| formula | space group | system | method | remark | energy difference ΔE with respect to the Pm-3m phase [meV per atom] |
|---|---|---|---|---|---|
| cubic perovskite lead hafnate | - | started as Pmmm | PW91 | - | 0.00 |
| tetragonal lead titanate | P4mm | - | DFT (PBE) | doubtful: it relaxed to a cell whose proportions differ from the given one's by over 8% | -43.95 |
| lead metastannate (PbSnO3) | P4mm | - | MACE-MPA-0 (machine-learned potential) | - | -21.66 |
| cubic lead zirconate | - | started as Pmmm | LAK | doubtful: it includes the strain energy of another functional's geometry | -0.03 |
| T-phase silver niobate | - | - | DFT (r2SCAN) | - | -17.34 |
| high-temperature barium germanate | - | - | WC | - | -84.12 |
| rhombohedral perovskite AlBiO3 | - | started as P1 | WC | doubtful: it includes the strain energy of another functional's geometry | -44.85 |
| simple cubic tin | - | started as R-3m | r²SCAN+D3(BJ) | doubtful: it includes the strain energy of another functional's geometry | -14.11 |
| sulfur (S) | R-3m | - | PET-OMAD-S (machine-learned potential) | doubtful: it includes the strain energy of another functional's geometry | 0.08 |
| CaSnO3 | R3m | - | MACE-MPA-0+D3(BJ) (machine-learned potential) | - | -22.92 |
| beta-tin silicon | I41/amd | - | PET-MAD-S 1.6 (machine-learned potential) | - | -1.46 |
| tetragonal strontium zirconate | - | - | DFT (PBE) | - | -36.30 |
| rhombohedral perovskite potassium niobate | - | - | RPBE | - | -29.22 |
| SrSnO3 | Imma | - | MACE-MPA-0+D3(BJ) (machine-learned potential) | - | -43.30 |
| cesium lead bromide (CsPbBr3) | I4/mcm | - | DFT (LDA) | doubtful: it includes the strain energy of another functional's geometry | -30.07 |
| nickel germanide (NiGe) | P63/mmc | - | SCAN | doubtful: it includes the strain energy of another functional's geometry | -283.6 |
| hexagonal YAlO3 | P63/mmc | - | DFT (PBE) | doubtful: it includes the strain energy of another functional's geometry | -57.48 |
| tetragonal NaNbO3 | P4/mbm | - | CHGNet 0.3.0 (machine-learned potential) | - | -12.41 |
| intermetallic Ti3Nb | Amm2 | - | MS2 | doubtful: it includes the strain energy of another functional's geometry | -29.83 |
| orthorhombic perovskite barium titanate | - | - | MACE-MPA-0+D3(BJ) (machine-learned potential) | - | -6.14 |
| rubidium cadmium bromide (RbCdBr3) | P63/mmc | - | DFT (r2SCAN) | - | -18.81 |
| cubic perovskite calcium zirconate | - | started as Cmmm | vdW-DF-cx | - | 0.00 |
| antimony (Sb) | P4/mmm | - | DFT (LDA) | doubtful: it includes the strain energy of another functional's geometry | -5.25 |
| cubic SrTiO3 | Pm-3m | started as Pmmm | rigid-ion Morse (force field) | - | 0.00 |
| bismuth-I | - | - | PBE+D3(BJ) | doubtful: it includes the strain energy of another functional's geometry | -35.81 |
| rubidium fluoride (RbF) | F-43m | - | PBE+D3(BJ) | doubtful: it includes the strain energy of another functional's geometry | 36.80 |
| CsPbCl3 | Pnma | - | PET-OMat-S (machine-learned potential) | - | -5.13 |
| delta-cesium lead iodide | - | - | PBE+D3(BJ) | doubtful: it includes the strain energy of another functional's geometry | -72.82 |
| CsHgBr3 | P63mc | - | DFT (PBE) | doubtful: it includes the strain energy of another functional's geometry | -5.69 |
| lanthanum aluminate (LaAlO3) | Imma | - | DFT (r2SCAN) | - | -2.78 |
| cubic barium zirconate | Pm-3m | started as P4mm | DFT (r2SCAN) | doubtful: it includes the strain energy of another functional's geometry | -0.01 |
| tin zirconium oxide (SnZrO3) | P4mm | - | SevenNet-l3i5 (machine-learned potential) | - | -98.96 |